Simulation summary

bare Ir(111), adsorbed atomic Br, coverage 0.98 per nm² by r2SCAN on r2SCAN+rVV10 geometries => work function with the adsorbate present 5.29 eV